Simulation summary

According to DFT-HSE06, a random solid solution of MgW0.1Mo0.9O4 (P2/c, monoclinic) has an Ec(k ≈ (0, 0.34, 0)) − E_VBM of 4.08 eV, an Ec(k ≈ (0.5, 0.44, 0)) − E_VBM of 4.25 eV, an Ec(k ≈ (0.26, 0.36, −0.25)) − E_VBM of 4.25 eV, an Ec(k ≈ (0.4, 0.29, 0.11)) − E_VBM of 4.27 eV and an Ec(Γ) − E_VBM of 4.30 eV.